Q: What does HSE06 on r2SCAN geometries give for a Ga atom (bonded to 4 O at 1.82 to 1.91 Å) in reduced-density amorphous InGaZnO4 (ρ = 5.53 g cm⁻³) (quenched structure 4, no defects) (remark: such values missed their lab check; a learned potential made the glass)?
A: The gallium-71 quadrupolar coupling C_Q is -19.4 MHz.